## the reaction Ir(EtCp)(cod)* + O* → Ir(cyclo[CCH2CH2CHCHCH2CH2CH])(EtCp)* + OH* on Ir(211) precovered with 7.7 O per nm², 1.82 nm² cell, cod: 1,5-cyclooctadiene
rev-vdW-DF2 results
remark: this method missed its lab check on clean surfaces' barriers
barrier height from the separately adsorbed reactants: 1.47 eV

## reaction Zr(CH3O)* + H* → Zr* + CH3OH* on Al-terminated D023-ZrAl3(110)
RPBE//rev-vdW-DF2 results
remark: the saddle is only one stage's, and another may be higher; DFT didn't follow the whole path
barrier height from the separately adsorbed reactants: 2.20 eV

## reaction of adsorbed MoO$_2$I$_2$ with adsorbed BH$_2$ to form adsorbed MoO$_2$I and BH$_2$I on Mo(111)
r2SCAN+rVV10//rev-vdW-DF2 results
remark: the same calculation in rev-vdW-DF2 missed its lab check; a bond is so stretched that an adsorbate may be little more than its pieces; the path's real top is probably higher; only an estimate, as no saddle converged; the top lies below the separated reactants or products
barrier height from the separately adsorbed reactants: 1.58 eV

## reaction Hf(N(CH3)2)3Cp(NH)* + H* → Hf(N(CH3)2)2Cp(NH)* + HN(CH3)2* on Hf/N-terminated HfN(100)
rev-vdW-DF2 results
remark: this method missed its lab check; a much lower path may exist; only an estimate, as no saddle converged
barrier height from the separately adsorbed reactants: 1.77 eV